Relaxed structures from a DFT study of B on Si's site near the interface of SiO2 on the polar faces of 4H-SiC

They can include metastable forms and reference structures, such as a clean host or a free molecule. Learned potentials proposed many of the starting structures, and made any amorphous part.

A periodic cell (BC182H16O126Si239, net moment 1 μB), relaxed in HSE06:
564
Lattice="10.6704 11.089 0 -11.524 11.089 0 -0.8096 0.6209 25.9901" pbc="T T T"
C 4.08 4.653 0.53
C 3.635 15.717 0.512
C 2.736 18.713 0.636
C 0.977 5.296 0.741
C -4.945 6.859 0.713
C 3.182 7.62 0.65
C -2.825 9.026 0.712
C -3.563 12.13 0.74
C 7.538 12.125 0.747
C -6.592 12.721 0.659
C 4.507 12.72 0.664
C 0.551 16.38 0.723
C -2.208 17.024 0.746
C 1.888 2.379 0.777
C -1.082 3.045 0.808
C -1.91 6.062 0.816
C 6.278 6.921 0.793
C 0.189 8.281 0.818
C 8.213 8.916 0.795
C -5.795 9.815 0.791
C 5.298 9.823 0.804
C -8.782 10.562 0.773
C 2.319 10.556 0.776
C -0.67 11.188 0.777
C 10.408 11.183 0.8
C 1.461 13.463 0.772
C -1.504 14.114 0.794
C -4.497 14.976 0.791
C 6.607 14.973 0.792
C -0.25 19.387 0.813
Si 2.758 5.852 1.191
Si -7.89 13.994 1.25
Si 3.2 13.983 1.246
Si 2.33 16.939 1.177
Si -6.225 8.084 1.341
Si -4.066 10.322 1.28
Si 7.025 10.316 1.298
Si 5.31 16.213 1.304
Si -5.751 16.255 1.322
Si 0.608 3.576 1.402
Si -2.359 4.315 1.403
Si -0.223 6.579 1.449
Si -3.244 7.317 1.357
Si 4.889 8.092 1.359
Si 1.901 8.815 1.361
Si -1.114 9.49 1.388
Si -7.066 11.043 1.372
Si 4.03 11.044 1.38
Si -10.072 11.745 1.4
Si 1.032 11.744 1.393
Si -4.932 13.262 1.361
Si 6.169 13.258 1.367
Si 0.179 14.66 1.392
Si -2.796 15.373 1.395
Si -0.634 17.692 1.445
Si 1.463 19.912 1.353
Si -1.583 20.558 1.406
Si -1.891 12.436 1.506
Si 9.203 12.449 1.518
B -3.922 18.664 1.502
C 2.748 5.844 3.138
C 2.318 16.932 3.127
C -3.674 18.433 3.113
C -3.224 7.318 3.239
C -6.224 8.072 3.222
C 4.867 8.08 3.235
C 1.901 8.806 3.245
C -4.067 10.311 3.197
C 7.025 10.323 3.209
C -7.065 11.036 3.249
C -4.933 13.24 3.243
C 6.163 13.243 3.249
C -7.905 13.988 3.173
C 3.19 13.988 3.17
C -5.802 16.202 3.208
C 5.296 16.201 3.202
C 1.473 19.895 3.238
C 0.618 3.608 3.277
C -2.364 4.357 3.273
C -0.224 6.57 3.3
C -1.101 9.519 3.267
C 4.029 11.039 3.256
C -10.058 11.757 3.274
C 1.038 11.756 3.27
C -1.926 12.475 3.339
C 9.171 12.479 3.349
C 0.189 14.698 3.266
C -2.792 15.449 3.258
C -0.66 17.664 3.287
C -1.529 20.616 3.275
Si 2.34 4.126 3.831
Si 4.444 6.345 3.832
Si -4.509 8.571 3.838
Si 6.583 8.579 3.832
Si -6.215 14.479 3.848
Si 4.878 14.478 3.85
Si 1.91 15.215 3.824
Si -4.092 16.713 3.812
Si 4.016 17.431 3.826
Si 0.207 1.896 3.931
Si -0.655 4.843 3.901
Si -3.664 5.594 3.859
Si 1.494 7.072 3.861
Si -1.519 7.802 3.894
Si -7.495 9.308 3.869
Si 3.599 9.311 3.877
Si 0.614 10.025 3.887
Si -2.376 10.749 3.904
Si 8.719 10.754 3.909
Si -5.356 11.518 3.866
Si 5.737 11.523 3.874
Si -8.341 12.269 3.863
Si 2.753 12.27 3.865
Si -0.221 12.984 3.924
Si -3.23 13.725 3.891
Si 7.867 13.724 3.9
Si -1.085 15.935 3.885
Si 1.062 18.164 3.852
Si -1.977 18.898 3.853
Si 0.186 21.115 3.887
C 2.341 4.126 5.739
C -3.66 5.597 5.749
C 4.449 6.346 5.731
C -4.511 8.566 5.736
C 6.588 8.566 5.731
C -6.213 14.472 5.745
C 4.881 14.471 5.747
C 1.913 15.216 5.733
C -4.082 16.698 5.719
C 4.021 17.433 5.728
C 1.061 18.164 5.744
C -1.955 18.895 5.747
C 0.198 1.898 5.802
C -0.658 4.85 5.776
C 1.49 7.075 5.753
C -1.516 7.807 5.774
C -7.494 9.305 5.761
C 3.602 9.307 5.768
C 0.617 10.03 5.779
C -2.377 10.755 5.782
C 8.719 10.757 5.785
C -5.357 11.506 5.756
C 5.737 11.509 5.762
C -8.342 12.263 5.763
C 2.752 12.264 5.764
C -0.23 12.987 5.796
C -3.231 13.724 5.769
C 7.865 13.723 5.777
C -1.084 15.939 5.762
C 0.19 21.119 5.778
Si -5.792 16.206 6.349
Si 0.638 3.629 6.384
Si -2.373 4.362 6.376
Si 2.76 5.845 6.385
Si -0.219 6.579 6.374
Si -3.237 7.328 6.363
Si -6.216 8.068 6.37
Si 4.881 8.069 6.369
Si 1.904 8.799 6.394
Si -1.09 9.532 6.401
Si -4.086 10.278 6.397
Si 7.011 10.279 6.396
Si -7.063 11.027 6.391
Si 4.032 11.029 6.396
Si -10.045 11.757 6.406
Si 1.051 11.759 6.406
Si -1.949 12.486 6.384
Si 9.148 12.486 6.389
Si -4.941 13.228 6.376
Si 6.154 13.228 6.382
Si -7.912 13.983 6.388
Si 3.182 13.984 6.388
Si 0.209 14.72 6.377
Si -2.802 15.458 6.359
Si 5.298 16.202 6.361
Si 2.331 16.934 6.381
Si -0.653 17.67 6.358
Si -3.664 18.418 6.356
Si 1.477 19.888 6.389
Si -1.521 20.617 6.391
C -0.214 6.584 8.248
C -3.238 7.335 8.237
C -2.797 15.451 8.239
C -5.797 16.204 8.234
C 5.296 16.203 8.242
C -0.643 17.674 8.236
C -3.665 18.424 8.231
C 0.644 3.63 8.26
C -2.369 4.359 8.252
C 2.758 5.844 8.28
C -6.213 8.066 8.264
C 4.885 8.067 8.263
C -9.192 8.798 8.277
C 1.905 8.799 8.282
C -1.088 9.537 8.283
C -4.086 10.281 8.286
C 7.011 10.281 8.286
C -7.064 11.022 8.286
C 4.031 11.024 8.289
C -10.046 11.76 8.293
C 1.05 11.762 8.293
C -1.95 12.482 8.255
C 9.147 12.482 8.258
C -4.945 13.217 8.257
C 6.151 13.218 8.262
C -7.912 13.976 8.285
C 3.183 13.977 8.285
C 0.215 14.72 8.254
C 2.329 16.933 8.277
C -1.516 20.623 8.276
Si -1.058 3.107 8.849
Si -1.936 6.117 8.824
Si -1.487 14.198 8.842
Si -4.534 14.949 8.829
Si 6.562 14.949 8.835
Si -2.364 17.207 8.817
Si 1.052 5.348 8.911
Si -4.936 6.833 8.887
Si -7.911 7.567 8.914
Si 3.188 7.568 8.915
Si 0.196 8.303 8.902
Si -2.803 9.048 8.903
Si -5.791 9.785 8.921
Si 5.306 9.786 8.921
Si -8.767 10.524 8.914
Si 2.329 10.525 8.917
Si -11.763 11.266 8.904
Si -0.667 11.269 8.907
Si -3.652 12.009 8.914
Si 7.445 12.009 8.915
Si -6.643 12.742 8.938
Si 4.453 12.743 8.941
Si -9.615 13.492 8.924
Si 1.48 13.493 8.923
Si -7.489 15.699 8.913
Si 3.604 15.7 8.916
Si 0.622 16.438 8.904
Si -5.361 17.922 8.883
Si -0.232 19.391 8.895
Si -3.23 20.136 8.899
C -1.045 3.094 10.707
C -1.936 6.122 10.67
C -1.473 14.183 10.702
C -4.542 14.938 10.678
C 6.555 14.938 10.683
C -2.363 17.211 10.664
C 1.051 5.343 10.818
C -4.933 6.831 10.782
C -7.905 7.568 10.817
C 3.192 7.569 10.819
C 0.193 8.296 10.79
C -2.803 9.046 10.795
C -5.789 9.785 10.823
C 5.308 9.785 10.824
C -8.771 10.525 10.801
C 2.326 10.526 10.804
C -11.767 11.274 10.794
C -0.67 11.276 10.797
C -3.647 12.013 10.822
C 7.45 12.013 10.823
C -9.617 13.5 10.828
C 1.479 13.5 10.827
C -7.486 15.699 10.818
C 3.61 15.699 10.82
C 0.623 16.433 10.813
C -5.36 17.92 10.779
C -0.234 19.384 10.785
C -3.23 20.135 10.792
C -6.645 12.74 10.865
C 4.451 12.741 10.867
Si -2.366 4.355 11.088
Si -2.793 15.445 11.085
Si -5.328 5.094 11.385
Si -0.259 6.562 11.395
Si -3.217 7.3 11.384
Si -9.202 8.8 11.414
Si 1.896 8.8 11.417
Si -1.085 9.544 11.393
Si -4.079 10.281 11.437
Si 7.019 10.281 11.436
Si -10.054 11.765 11.404
Si 1.043 11.766 11.406
Si -1.939 12.516 11.45
Si -4.92 13.255 11.446
Si 6.177 13.255 11.448
Si -5.753 16.183 11.382
Si 2.335 16.933 11.449
Si -0.687 17.651 11.39
Si -3.643 18.389 11.38
Si -1.512 20.632 11.389
Si -1.511 1.426 11.45
Si 0.603 3.622 11.455
Si 2.764 5.844 11.45
Si -6.198 8.061 11.461
Si 4.9 8.061 11.461
Si -7.077 10.999 11.478
Si 4.021 11 11.48
Si -7.924 13.992 11.497
Si 3.172 13.992 11.498
Si 0.174 14.712 11.452
C -2.359 4.338 12.811
C -2.786 15.427 12.807
C -5.281 5.081 13.263
C -0.286 6.531 13.293
C -3.198 7.268 13.278
C -9.221 8.795 13.288
C 1.877 8.796 13.291
C -1.082 9.558 13.261
C -4.079 10.28 13.324
C 7.019 10.28 13.324
C -10.05 11.767 13.26
C 1.048 11.767 13.262
C -5.707 16.17 13.261
C -0.714 17.62 13.289
C -3.624 18.357 13.274
C -1.509 20.646 13.257
C -1.516 1.452 13.425
C 0.563 3.626 13.407
C 2.784 5.858 13.354
C -6.179 8.055 13.401
C 4.919 8.055 13.401
C -7.079 10.98 13.4
C 4.02 10.981 13.403
C -1.942 12.542 13.426
C -4.904 13.268 13.376
C 6.193 13.268 13.378
C 0.135 14.715 13.404
C 2.356 16.948 13.352
C -7.943 14.011 13.458
C 3.154 14.012 13.459
Si -0.905 4.792 13.84
Si -3.461 5.436 13.786
Si -1.503 7.813 13.84
Si -1.332 15.882 13.836
Si -3.887 16.525 13.783
Si -1.929 18.902 13.837
Si -2.743 2.881 13.868
Si -6.543 6.298 13.916
Si 4.555 6.298 13.915
Si 1.42 7.071 13.89
Si -10.481 10.046 13.877
Si 0.617 10.046 13.88
Si -2.369 10.774 13.925
Si 8.728 10.774 13.923
Si -3.17 13.971 13.867
Si 0.992 18.16 13.888
Si 0.222 1.873 13.989
Si 2.245 4.197 14.039
Si -4.434 8.526 13.955
Si 6.664 8.526 13.953
Si -7.544 9.214 14.029
Si 3.555 9.215 14.032
Si -5.356 11.52 13.962
Si 5.743 11.52 13.964
Si -8.365 12.237 13.957
Si 2.733 12.237 13.959
Si -0.204 12.962 13.989
Si -6.176 14.504 13.954
Si 4.921 14.505 13.956
Si 1.817 15.286 14.037
C -2.379 4.406 15.127
C -2.806 15.496 15.124
H 1.261 7.14 15.338
H 0.832 18.229 15.335
O -6.305 6.161 15.544
O 4.795 6.161 15.543
O -1.558 7.941 15.469
O -10.429 10.213 15.522
O 0.67 10.214 15.524
O -1.985 19.03 15.466
O 0.422 1.654 15.65
O -4.105 8.56 15.585
O 6.993 8.559 15.583
O -7.773 8.937 15.647
O 3.326 8.939 15.649
O -2.363 10.51 15.555
O 8.736 10.51 15.553
O -5.46 11.536 15.578
O 5.645 11.542 15.581
O -8.576 12.118 15.586
O 2.524 12.118 15.589
O 0 12.745 15.65
O -6.012 14.719 15.583
O 5.085 14.718 15.586
O 1.99 4.486 15.655
O 1.562 15.575 15.653
Si -2.61 8.999 16.12
Si -3.036 20.088 16.117
H -2.398 4.444 16.212
Si -9.999 11.631 16.212
Si 1.101 11.631 16.216
H -2.824 15.537 16.209
Si -6.339 16.003 16.511
Si 4.757 16.003 16.513
H -0.708 1.759 17.104
Si 2.399 5.137 17.09
O 2.442 6.751 17.084
Si -8.023 8.245 17.108
Si 3.074 8.247 17.11
Si -5.308 11.839 17.142
Si 5.793 11.836 17.148
H -1.131 12.851 17.081
Si 1.971 16.224 17.088
O 2.013 17.839 17.084
O -4.077 12.862 17.328
O 7.02 12.863 17.347
O -7.645 15.66 17.396
O 3.45 15.66 17.397
O -4.83 5.276 17.649
O -5.255 16.364 17.646
O -2.345 8.937 17.687
O 4.457 12.539 17.75
O -6.641 12.552 17.74
O -2.771 20.029 17.684
O -6.567 8.188 17.793
O 4.529 8.189 17.797
O -9.876 11.491 17.812
O 1.225 11.49 17.817
O -5.037 10.406 17.859
O 6.069 10.401 17.856
O -1.508 12.634 17.942
O -1.085 1.539 17.965
O -9.019 9.096 18.059
O 2.078 9.096 18.062
O 1.511 4.596 18.329
O 1.082 15.677 18.323
Si -2.917 13.242 18.385
Si 8.177 13.242 18.407
O -2.381 3.775 18.526
O -2.811 14.864 18.511
Si -5.524 9.07 18.637
Si 5.577 9.069 18.638
O -2.151 6.477 18.723
O -2.577 17.566 18.708
Si -2.708 7.987 18.936
Si -9.62 10.32 18.931
Si 1.484 10.321 18.939
Si -3.135 19.074 18.929
O -4.318 8.075 19.043
O -4.745 19.157 19.036
Si -6.976 13.307 19.137
Si 4.124 13.301 19.144
Si -5.225 5.035 19.243
Si -5.651 16.127 19.24
O -8.536 13.697 19.273
O 2.562 13.69 19.272
O -6.047 14.575 19.409
O 5.05 14.572 19.407
Si -2.406 5.071 19.5
Si -2.833 16.16 19.482
Si 1.46 14.797 19.644
Si 1.889 3.718 19.652
H -6.276 5.932 19.714
O 0.078 10.025 19.666
H -6.699 17.026 19.712
O -0.357 21.11 19.654
O -3.343 12.541 19.781
O 7.749 12.551 19.806
O -6.236 9.557 19.988
O 4.873 9.561 19.99
O -3.887 5.227 20.133
O -4.309 16.317 20.126
O 0.532 3.02 20.192
O -8.586 10.66 20.152
O 2.523 10.657 20.158
O 0.103 14.098 20.183
O -2.044 8.598 20.26
O -6.566 12.254 20.28
O 4.533 12.257 20.296
O -2.475 19.685 20.255
O -1.743 15.939 20.646
O -1.321 4.849 20.668
Si -7.039 10.768 20.666
Si 4.07 10.766 20.677
Si -0.998 9.687 20.822
Si -1.43 20.776 20.812
O 2.45 4.657 20.878
O 2.014 15.738 20.872
Si -0.505 3.601 21.305
O -1.845 10.972 21.321
O 9.255 10.97 21.324
Si -2.845 12.248 21.282
Si 8.257 12.249 21.303
Si -0.94 14.685 21.286
O -1.977 13.546 21.733
O -1.536 2.453 21.752
O 1.076 6.695 21.77
O 0.645 17.78 21.761
O -0.228 9.005 22.075
O -0.659 20.093 22.064
Si 1.68 5.245 22.183
O -6.576 10.684 22.217
O 4.539 10.673 22.226
O -4.172 12.028 22.208
O 6.942 12.011 22.241
Si 1.238 16.325 22.172
O 0.435 4.219 22.494
O -0.011 15.306 22.482
Si 0.22 7.632 22.773
Si -0.217 18.719 22.756
Si -5.471 11.53 23.066
Si 5.642 11.502 23.094
O -1.099 6.787 23.234
O -1.541 17.869 23.205
O 2.57 5.504 23.512
O 2.113 16.566 23.512
O -6.304 12.655 23.844
O 4.807 12.63 23.867
O 0.723 19.004 24.046
O -2.247 4.452 24.132
O 1.182 7.918 24.05
O -2.668 15.52 24.108
O 3.709 14.778 24.245
O -6.023 5.993 24.325
O -7.164 8.186 24.287
O -4.424 8.243 24.305
O 3.978 8.186 24.346
O 6.172 10.618 24.328
O -4.925 10.651 24.294
O -1.764 13.095 24.331
O -7.394 14.796 24.257
O -4.808 19.304 24.303
O -1.349 2.01 24.352
O -8.725 10.118 24.351
O 2.403 10.113 24.362
O -2.379 10.358 24.358
O -11.109 11.241 24.367
O 0.01 11.23 24.355
O -8.9 12.674 24.384
O 2.206 12.666 24.388
O -6.421 17.091 24.401
O -2.823 21.432 24.447
Si -1.49 5.87 24.497
Si -1.908 16.931 24.453
Si -7.827 16.273 24.639
Si 3.259 16.251 24.617
Si -5.784 7.513 24.838
Si -8.66 8.565 24.778
Si 2.469 8.56 24.794
Si -3.783 9.669 24.848
Si -7.446 13.295 24.765
Si 3.661 13.282 24.771
Si 5.369 7.524 24.905
Si 7.3 9.629 24.915
Si -9.605 11.326 24.922
Si 1.509 11.314 24.925
Si -1.456 11.607 24.907
Si 9.623 11.614 24.938
Si -2.297 3.114 25.076
Si -2.719 14.186 25.064
O -0.086 5.662 25.32
O -0.519 16.767 25.306
O -2.533 6.756 25.374
O -4.078 13.224 25.354
O 7.017 13.231 25.366
O -2.964 17.787 25.374
H 0.995 3.009 25.673
H -0.639 8.857 25.714
H -6.635 10.448 25.688
H 4.462 10.451 25.703
H 0.573 14.09 25.668
H -5.279 15.587 25.688
H 5.827 15.58 25.689
H -1.086 19.965 25.71
